Calculated properties

α-cristobalite SiO2(101) with 4.9 single silanols per nm², band of the Si-O stretch of OH bonded to Si (mixed with the bend of OH bonded to Si; the lower in wavenumber of 2 such; one mode per cell) at the reacting site before the step O-HfCl2(OH)* + H2O → O-HfCl(OH)2* + HCl (earlier: HfCl4 binds at O-H and loses Cl as HCl, then H2O replaces the grafted group's Cl with OH, releasing HCl), 1.6 nm² cell by DFT-PBEsol (remark: such values missed their lab check in r2SCAN+rVV10) -> harmonic wavenumber 936 cm-1